According to DFT-r2SCAN, cubic Laves phase ZrCo2 has a μ_spin(Zr) of 0.35 Bohr magnetons and a μ_spin(Co) of 1.39 Bohr magnetons. According to LAK, CsCl-type ZrCo has a μ_spin(Zr) of 0.36 Bohr magnetons and a μ_spin(Co) of 1.74 Bohr magnetons. At the SCAN level, MgCu2-type ZrZn2 shows a μ_spin(Zr) of 0.68 Bohr magnetons. According to B3LYP, hexagonal Cl3 Zr1 in P6_3/mcm, no. 193 (remark: it relaxed far from the starting structure) has a μ_spin(Zr) of 0.27 Bohr magnetons. According to HSEsol, L12 Zr3Al has a μ_spin(Zr) of 0.00 Bohr magnetons.